AgSeS₅ [#2]; r2SCAN+rVV10; calculated band gap: 0.6 eV
LaGaSe₂ [#11]; r2SCAN+rVV10; principal EFG component Vzz at the La site: 1.89 ×10²¹ V/m²; EFG asymmetry (La): 0.24; La NQCC (absolute value): 9.42 MHz; max. NQR freq. (La): 2.01 MHz; principal EFG component Vzz at the Ga site: -7.63 ×10²¹ V/m²; EFG asymmetry (Ga): 0.33
AmBrCl [#62]; r2SCAN+rVV10 shifted to the HSE06 gap; refractive index extrapolated to infinite wavelength: 2.15; ion-clamped dielectric constant: 4.61; n at 589 nm: 2.28; zero-frequency electronic birefringence Δn(0): 0.022; 589 nm birefringence: 0.037; photon energy hν at the 1 per micron onset of direct absorption: 2.41 eV
Ta₃NbIn₂C₂ [#156]; r2SCAN meta-GGA; DOS(EF): 0.40 per eV per atom
YAu₂Ge₂ [#139]; r2SCAN meta-GGA; DOS(EF): 0.24 per eV per atom
Ge₂ON₂ [#44]; r2SCAN meta-GGA; number of 4s electrons per germanium atom in filled states: 0.8; VBM-referenced center of mass of the occupied Ge 4s partial DOS: -9.53 eV; number of 4p electrons per germanium atom in filled states: 1.1; VBM-referenced center of mass of the occupied Ge 4p partial DOS: -4.33 eV; number of 2p electrons per oxygen atom in filled states: 5.0; VBM-referenced center of mass of the occupied O 2p partial DOS: -2.76 eV
MgSc₆Te₈ [#225]; r2SCAN+rVV10; plasma energy: 3.46 eV; rms electron group velocity at EF: 5.54 ×10⁵ m/s; interconnect figure of merit ρλ: 23.7 ×10⁻¹⁶ Ω m²
K₂BaPuBr₈ [#10]; r2SCAN+U; fully spin-polarised energy range at the top of the valence band: 0.00 eV; E_CBM(opposite spin) − E_CBM: 1.32 eV